First-principles data

[r2SCAN] monoclinic Y2Cu2Al3 (C2/m): dNN(Cu–Al) = 2.48 Å, dNN(Y–Cu) = 2.93 Å
[r2SCAN] tetragonal LiMgScF6 (P42nm): dNN(Mg–F) = 1.98 Å, dNN(Sc–F) = 2.02 Å, dNN(Li–F) = 2.03 Å
[r2SCAN+rVV10] K3Y3TeS8 (R-3m): dNN(Te–S) = 2.68 Å, dNN(Y–S) = 2.74 Å, dNN(K–S) = 3.17 Å
[r2SCAN] monoclinic LaHgO2Br (P21/m): dNN(Hg–O) = 2.00 Å, dNN(La–O) = 2.42 Å, dNN(Hg–Br) = 3.11 Å
[r2SCAN+rVV10] Bi2Cu2InO4Se2 (I4/mmm): dNN(Bi–O) = 2.22 Å, dNN(In–O) = 2.31 Å, dNN(Cu–Se) = 2.44 Å
[r2SCAN] monoclinic Rb3Dy2HoO6 (C2/m): dNN(Ho–O) = 2.30 Å, dNN(Dy–O) = 2.31 Å, dNN(Rb–O) = 2.91 Å
[r2SCAN+rVV10] monoclinic ordered Ba0.5Sr0.5SnSe2 (P2/m): dNN(Sn–Se) = 3.03 Å, dNN(Sr–Se) = 3.14 Å, dNN(Ba–Se) = 3.21 Å
[r2SCAN] triclinic MnPd6Au2 (P-1): dNN(Mn–Pd) = 2.76 Å, dNN(Pd–Pd) = 2.77 Å, dNN(Pd–Au) = 2.78 Å
[r2SCAN+rVV10] triclinic C10H16N4O9Pb (P-1): dNN(Pb–O) = 2.60 Å
[r2SCAN] tetragonal LaPdAgSn2 (I-4m2): dNN(Ag–Sn) = 2.70 Å, dNN(Pd–Sn) = 2.70 Å, dNN(La–Sn) = 3.55 Å
[r2SCAN] La4CoSb (P21/m): dNN(La–Co) = 2.50 Å, dNN(La–Sb) = 3.34 Å
[r2SCAN+rVV10] monoclinic Mg7Bi5 (C2/m): dNN(Mg–Bi) = 2.84 Å
[r2SCAN] monoclinic Nb3CrMn8 (Cm): dNN(Mn–Mn) = 2.44 Å, dNN(Cr–Mn) = 2.76 Å, dNN(Nb–Mn) = 2.80 Å
[r2SCAN] Rh2PdPt (P4mm): dNN(Rh–Rh) = 2.63 Å, dNN(Pd–Pd) = 2.73 Å, dNN(Pt–Pt) = 2.73 Å
[r2SCAN+rVV10] monoclinic K2SnCl4F2 (C2/m): dNN(Sn–F) = 1.99 Å, dNN(Sn–Cl) = 2.42 Å, dNN(K–F) = 2.75 Å
[r2SCAN] monoclinic Na2Li2ZnTeO6 (C2): dNN(Te–O) = 1.94 Å, dNN(Zn–O) = 2.07 Å, dNN(Li–O) = 2.08 Å, dNN(Na–O) = 2.28 Å
[r2SCAN] tetragonal Ti2Ir2In (P4/mbm): dNN(Ti–Ir) = 2.64 Å, dNN(Ir–In) = 2.91 Å
[r2SCAN+rVV10] trigonal Cs2Ga6Ge3S14 (P-3m1): dNN(Ge–S) = 2.22 Å, dNN(Ga–S) = 2.28 Å, dNN(Cs–S) = 3.66 Å
[r2SCAN] orthorhombic Ti4Zn3Sn (Pmma): dNN(Ti–Ti) = 2.72 Å, dNN(Ti–Zn) = 2.81 Å, dNN(Zn–Zn) = 2.81 Å, dNN(Zn–Sn) = 2.87 Å
[r2SCAN] triclinic CuAg2Zn9 (P-1): dNN(Cu–Zn) = 2.47 Å, dNN(Zn–Zn) = 2.51 Å, dNN(Ag–Zn) = 2.68 Å
[r2SCAN] tetragonal Ni12Pt3Cu (P4/mmm): dNN(Ni–Cu) = 2.47 Å, dNN(Ni–Ni) = 2.47 Å, dNN(Ni–Pt) = 2.55 Å
[r2SCAN] orthorhombic La2MnC4 (Ibam): dNN(C–C) = 1.35 Å, dNN(Mn–C) = 2.07 Å, dNN(La–C) = 2.56 Å
[r2SCAN+U] monoclinic BiZnFeO5 (P21/c): dNN(Fe–O) = 1.92 Å, dNN(Zn–O) = 1.94 Å, dNN(Bi–O) = 2.08 Å
[r2SCAN+rVV10] K2PtCl6-type Cs2TcCl6: dNN(Tc–Cl) = 2.37 Å, dNN(Cs–Cl) = 3.60 Å